Calculated properties

Crystal, Space group, Case, Functional, Remark, Surface formation energy [J/m^2]
TaW4Mo, P-3m1, "(11-20) surface, 11.2 Å film", DFT-PBEsol, -, 3.44
Al3GaBAs5(010) surface, No. 44, 7.7 Å slab, DFT-r2SCAN, -, 0.77
lanthanum iron aluminum oxide (LaFe2AlO6), No. 44, "(100) face, 5.6 Å slab", DFT-r2SCAN, -, 1.02
La-Pd-Al compound La2PdAl6, No. 164, "(10-10) face, 5.2 Å slab", HISS, doubtful: it includes the strain energy of another functional's geometry, 0.99
Fe-Co-Ni compound Fe2CoNi, No. 160, "(11-20) face, 7.4 Å slab", r2SCAN+rVV10, doubtful: it includes the strain energy of another functional's geometry, 2.63
palladium tungsten phosphide (PdWP2), No. 194, "(11-20) face, 8.5 Å slab", PET-OMat-S (machine-learned potential), -, 1.47
B20 NiSi, P213, "(001) surface, 11.2 Å film", DFT-r2SCAN, -, 0.89
Fe-Co-Pt-Ni compound FeCoPt4Ni2, No. 139, "(100) face, 5.7 Å slab", DFT-PBEsol, -, 2.56
μ-Fe7W6(10-11) surface, -, 4.0 Å slab, EAM (force field), -, 2.85
Mn2Fe3Al4, P-3m1, "(10-10) surface, 14.1 Å film", DFT (LDA), doubtful: it includes the strain energy of another functional's geometry, 2.70
In-Ga-Bi compound InGa4Bi, No. 191, "(11-20) face, 11.8 Å slab", DFT-PBEsol, -, 0.51
Ba-Sr-Zn-Ga compound Ba2SrZn2Ga2, No. 166, "(11-20) face, 4.5 Å slab", DFT-r2SCAN, -, 0.56
lanthanum indium oxide (La4In2O), No. 139, "(100) face, 4.9 Å slab", DFT-r2SCAN, -, 0.82
Y-Hf-Rh compound Y4HfRh5, No. 123, "(110) face, 4.7 Å slab", DFT-PBEsol, -, 1.34
yttrium zirconium boride (YZrB4), No. 191, "(11-20) face, 9.6 Å slab", HSEsol, doubtful: it includes the strain energy of another functional's geometry, 3.25
Ir-Zn-Ga compound Ir2ZnGa, No. 123, "(110) face, 6.4 Å slab", vdW-DF-C09, doubtful: it includes the strain energy of another functional's geometry, 2.47